Computed values

r²SCAN+rVV10 gives tetragonal lithium indium germanide LiInGe3 (space group No. 82) a volume per atom of 21.7 Å³ per atom.

r²SCAN predicts that tetragonal cesium cobalt zinc arsenide Cs5Co9ZnAs10 (space group No. 82) has a volume per atom of 22.6 Å³ per atom.

r²SCAN gives cubic lithium zirconium tantalum nitride LiZr3TaN6 (space group No. 206) a volume per atom of 11.9 Å³ per atom.

HSE06+D3 predicts that trigonal Rb2Na2Sn2Sb2BrCl (space group No. 164) has a volume per atom of 31.4 Å³ per atom.